{"compound": "HCHO adsorbed on the Rh(100) surface", "method": "rev-vdW-DF2", "nearest surface Rh distance from adsorbate C [angstrom]": 2.10, "nearest surface Rh distance from adsorbate H [angstrom]": 1.86, "nearest surface Rh distance from adsorbate O [angstrom]": 2.11, "length of the longest C-H bond within the adsorbed species [angstrom]": 1.18, "carbon–oxygen bond length in the adsorbate [angstrom]": 1.38}